DFT (r2SCAN) run on AsBi3Pd4Sr2 in P-4m2 finished: permittivity at 633 nm (ε1) = -6.1, permittivity at 633 nm (ε2) = 8.2
r2SCAN+rVV10 run on ZnGe2F6 in C2/c finished: quadrupole coupling size (Ge) = 100 MHz, highest NQR line (Ge) = 16.5 MHz
r2SCAN+U run on CaMnO8Se2 in R-3 finished: quadrupole coupling size (Mn) = 9.26 MHz, highest NQR line (Mn) = 2.78 MHz, field gradient Vzz (Se) = -1.58 ×10²¹ V/m², field gradient's asymmetry (Se) = 0.00
hybrid DFT (HSE06) run on C16H13N3S in P-1 finished: calculated band gap = 3.09 eV
DFT (r2SCAN) run on Zn4(C2O4)(PO4)2·2H2O in P21/c finished: r2SCAN gap without the coupling = 3.87 eV
DFT (r2SCAN) run on orthorhombic PdSn finished: states at the Fermi level = 0.25 per eV per atom
DFT (r2SCAN) run on CoIr2Rh in I-4m2 finished: volume = 13.4 Å³ per atom
r2SCAN+rVV10 run on Cl5Rb7Te in Cmcm finished: volume = 38.1 Å³ per atom
r2SCAN shifted to the HSE06 gap run on anatase HfO2 in I41/amd finished: refractive index at long wavelengths = 1.92, electronic permittivity = 3.68, refractive index at 589 nm = 1.95, birefringence at long wavelengths = 0.004, birefringence at 589 nm = 0.006, Abbe number = 48 [measured: HfO2 (phase not stated): refractive index = 1.95 (infrared), electronic permittivity = 4 (from refractive index squared)]
DFT (r2SCAN) run on AuK2Na3O4 in C2/m finished: shear modulus = 16.0 GPa, Young's modulus = 43.3 GPa, Poisson ratio = 0.35, density = 4.10 g/cm³, hydrostatic bulk modulus = 48.3 GPa, universal anisotropy index = 3.5
r2SCAN+rVV10 run on CuCdCl4·4H2O in P-1 finished: energy of formation = -1.10 eV per atom
r2SCAN+rVV10 run on As2SbY3 in Immm finished: colour CIELAB (L*) = 67, colour CIELAB (a*) = 0.00, colour CIELAB (b*) = 0.00, colour CIELAB (C*) = 0.00
DFT (r2SCAN) run on Na3O6PdSr2 in C2/m finished: states at the Fermi level per eV per atom of its element (Sr 4d) = 0.072, states at the Fermi level per eV per atom of its element (Pd 4d) = 1.71, states at the Fermi level per eV per atom of its element (O 2p) = 0.70
DFT (r2SCAN) run on CaCu2Si2 in P4/nmm finished: interband ε2 (3 eV) = 9.8, interband ε2 (5 eV) = 8.2
DFT (r2SCAN) run on GeLa3Ni3 in C2/m finished: electrons per atom (filled shells, Ge 4s) = 1.4, band centre from the Fermi level (filled shells, Ge 4s) = -8.78 eV, electrons per atom (filled shells, Ge 4p) = 2.9, band centre from the Fermi level (filled shells, Ge 4p) = -2.85 eV
DFT (r2SCAN) run on Au4Ga2Sc3Zn2 in P-3m1 finished: width of hyperbolic range = 0.00 eV, mean interband ε2 from 800 to 2500 nm = 40
hybrid DFT (HSE06) run on La2O2Po in I4/mmm finished: calculated band gap = 2.31 eV
r2SCAN+rVV10 run on C2I12NY7 in P-1 finished: electrons per atom (filled shells, Y 4d) = 1.6, band centre from the valence band top (filled shells, Y 4d) = -2.59 eV, electrons per atom (filled shells, C 2p) = 3.1, band centre from the valence band top (filled shells, C 2p) = -2.98 eV, electrons per atom (filled shells, N 2p) = 4.1, band centre from the valence band top (filled shells, N 2p) = -2.69 eV
DFT (r2SCAN) run on Ag2MgZr in Fm-3m finished: absorption of a small sphere in water (400 to 700 nm) = 25 μm²/μm³, absorption of a small sphere in water (700 to 1350 nm) = 7.1 μm²/μm³
DFT (r2SCAN) run on Co4LaP4Y in P4/mmm (remark: metallic, and in good metals electrons carry most of the heat) finished: bulk over shear modulus = 1.57, longitudinal sound speed = 6.11 km/s, transverse sound speed = 3.58 km/s, mean sound speed = 3.97 km/s, Debye temperature = 481 K, minimum lattice thermal conductivity = 1.2 W/(m K)
DFT (r2SCAN) run on Al9Ga3O19Sr in P63/mmc finished: volume = 9.5 Å³ per atom
r2SCAN+U run on Mg4FeO5 in P-1 finished: energy of formation = -2.72 eV per atom
r2SCAN+SOC run on F2HPS in P21/c finished: valence spin splitting = 0.00 meV, valence spin splitting coefficient α = 0.00 eV Å, conduction spin splitting = 0.00 meV, conduction spin splitting coefficient α = 0.00 eV Å
r2SCAN+SOC run on CaUO4 in R-3m finished: valence spin splitting = 0.00 meV, valence spin splitting coefficient α = 0.00 eV Å, conduction spin splitting = 0.00 meV, conduction spin splitting coefficient α = 0.00 eV Å